Computed values

| Crystal | Symmetry | Case | Theory | Remark | Magnetic moment per atom [Bohr magnetons per atom] |
|---|---|---|---|---|---|
| Ga3V | #223 | at a pressure of 10 GPa | rSCAN | not the ground state | 0.66 |